Calculated properties

At the HSE06 level, SrTiP2O8 (C2/m) shows a calculated Eg^dir of 4.347 eV.